With HSE06, we obtain for orthorhombic ordered BaMg0.5Cd1.5Sb2 in C222 an incompressibility of 37 GPa.
With PET-OMat-S (machine-learned potential), we obtain for rhombohedral La2Ge2Te in R-3m an incompressibility of 53 GPa.
With PET-OMat-S+D3(BJ) (machine-learned potential), we obtain for MgHg3S3Te in Pmn21 an incompressibility of 51 GPa.
With PBEsol, we obtain for Ca2In2I5Cl in Amm2 an incompressibility of 20 GPa.
Calculations on gudmundite (FeSbS) with r²SCAN yield an incompressibility of 130 GPa.
Calculations on KHgF in P4/nmm with PET-MAD-S 1.6 (machine-learned potential) yield an incompressibility of 21 GPa.
Calculations on monoclinic Ca2N2H in C2/c with HSE06 yield an incompressibility of 54 GPa.
Calculations on rhombohedral Cu2LiSr in R-3m with MACE-MPA-0 (machine-learned potential) yield an incompressibility of 31 GPa.
With PET-MAD-S 1.6 (machine-learned potential), we obtain for tetragonal La3O4At in P4/mmm an incompressibility of 50 GPa.
With MACE-MPA-0 (machine-learned potential), we obtain for Mg4ScAg in P4/mmm an incompressibility of 47 GPa.
Calculations on triclinic ordered Lu2Se2.5S0.5 in P-1 with PBEsol yield an incompressibility of 52 GPa.
With PBEsol, we obtain for tetragonal InRh4TiMg2 in P4/mmm an incompressibility of 167 GPa.